clean Mo(110), MoO2Cl2 adsorbed on a full inhibitor layer of thiophene (bound by thiophene → C4H4S*; 2.6 per nm²), 1.54 nm² periodic slab, gas held at 10 Pa
functional: transition-state theory on r2SCAN+rVV10
remark: not checked against measurements; with estimated vibrations
log₁₀ of the equilibrium fractional surface coverage of the undissociated molecule at 400 °C, reactions excluded: 0.0

pair of bare W(110) and, as its reference, amorphous SiO2 with 4.1 OH/nm², initial uptake of bis(acetylacetonato)dicarbonylruthenium with no inhibitor, at 10 Pa precursor
functional: transition-state theory on optB88-vdW//r2SCAN+rVV10 (no better than guessing on published processes)
remark: r2SCAN+rVV10 missed its lab check on sticking probabilities; first steps on ideal surfaces, not a film's selectivity; one patch of a glass that a learned potential made; the limits are for a further step that takes 1 s or no time; the slab has a lower form; this approach missed its lab check on selectivity; uptake on SiO2 is rough; uptake on W(110) may be too high
lower bound on log10 of the ratio of uptake rates, W(110) to SiO2, at 150 °C: 0.0
upper bound on log10 of the uptake-rate ratio, W(110) to SiO2, at 150 °C: 7.6

In3AlAs4 (P-43m), interstitial Cu, an ordered alloy
functional: r2SCAN+rVV10
Q_Bader(Cu), q = +1: 0.26 e

amorphous ternary oxide containing indium and gallium in a mole ratio of 1 to 1, In atom (bonded to 5 O; to 6 O without the defect; 2.52 Å from the defect) at an O vacancy (charge +2; the missing O was bonded to 2 In and 1 Ga; nearest metals Ga at 2.5 Å, In at 2.5 Å, In at 2.6 Å, Ga at 2.7 Å and In at 3.4 Å)
functional: r²SCAN
remark: not checked against measurements; a learned potential made the glass; without the cell's charged background, about 0.2 eV higher per unit of positive charge; with the core hole its sign may differ
initial-state In 1s core-level binding energy shift relative to the In average in the defect-free film: 0.42 eV
defect-induced initial-state shift in the In 1s binding energy of the same atom: 0.23 eV

GaAs(110) clean surface, reaction Mg(C5H5)2(g) → MgC5H5* + C5H5* (dissociative adsorption; MgC5H5 goes to the Ga atom and C5H5 to the As atom) at two top atoms that surface each other across a trough (bare Ga and bare As), in-plane supercell area 1.35 nm²
functional: transition-state theory on r2SCAN+rVV10
remark: this method missed its lab check on barriers; a lower path may exist
lg(k/s⁻¹), intermediate → TS, at 400 °C: -4.6
lg(k/s⁻¹), intermediate → TS, at 550 °C: -1.3
lg(k/s⁻¹), intermediate → TS, at 700 °C: 1.0

amorphous Al2O3 with a surface OH density of 7.2 nm⁻², Cl atom (in Cl2P; bonded to P; one of 2 alike) of reacted PCl3 (split into Cl2P (on O) and HCl (with H from the slab, with no bond to the surface)), coverage = 0.90/nm2
functional: HSE06 ΔSCF on r2SCAN+rVV10 geometries
remark: its lab check passed, but had no case like this; one small patch, and a learned potential made the glass; the surface is metastable, as it has a lower form; other products may be lower
Cl 2p3/2 binding energy (referenced to the vacuum level of the adsorbate-free surface, calibrated to one measured line): 204.38 eV

vacant O site in amorphous InGaZnO4
functional: HSE06 (relaxed in HSE06)
remark: a learned potential made the glass; probably too shallow; leaves out levels buried in the valence band; some of its traps are shallow in r2SCAN, and may ionise in a larger cell
σ of the occupied KS defect level over sites, charge 0: 0.33 eV

Si(100)-(2×1), with one OH and one H on each dimer, and every OH on the same side of the row, O atom (in Cl2MoO2; bonded to Mo, and to Si of the surface) of reacted MoO2Cl2 (inserted into a surface Si-Si bond), coverage 0.85 per nm²
functional: r2SCAN ΔSCF on r2SCAN+rVV10 geometries
remark: its lab check passed, but had no case like this; other products may be lower; less sure, as electrons probably drifted into a level that the hole pulls down
O 1s binding energy (referenced to the vacuum level of the adsorbate-free surface, calibrated to one measured line): 535.60 eV

monoclinic HfO2 (P2_1/c, No. 14), Co_Hf, charge -2, spin 3/2, about C1 symmetry, nucleus: O with 2 Hf at 1.97 to 2.06 Å and 1 Co at 2.06 Å, 2.06 Å from the atom with the most spin
functional: r2SCAN on HSE06 geometries
remark: in a test radical the isotropic part was over 25% off the all-electron value
isotropic part of the ¹⁷O hyperfine tensor: -14.9 MHz
¹⁷O dipolar hyperfine coupling T (A∥ = a_iso + 2T): -2.78 MHz

bare W(110), reaction IMe → C5H7N2* + H* (by C-H scission; IMe = 1,3-dimethylimidazol-2-ylidene), 1.13 nm² cell
functional: r2SCAN+rVV10
remark: this method missed its lab check on barriers
activation energy Ea referenced to the adsorbed state: 1.07 eV
apparent activation energy relative to the separated reactants: -3.04 eV

gaseous GeH3(OtBu)⁺, doublet, cation of: (tert-butoxy)germane
functional: ωB97X-D3(BJ)
Ge–H interatomic distance (central atom to ligand): 1.525 Å
interatomic distance d(Ge-O): 1.907 Å
smallest ∠(H–Ge–H): 115 °
largest ∠H–Ge–H: 117 °
min ∠H-Ge-O: 99 °
maximum bond angle θ(H-Ge-O): 103 °

cyclo[CH2CH2CHCHCH] adsorbed on Si-terminated hexagonal MoSi2(10-11)
functional: r2SCAN+rVV10//rev-vdW-DF2
remark: the same calculation in rev-vdW-DF2 missed its lab check
formation energy referenced to gas-phase CH4 and H2: 4.70 eV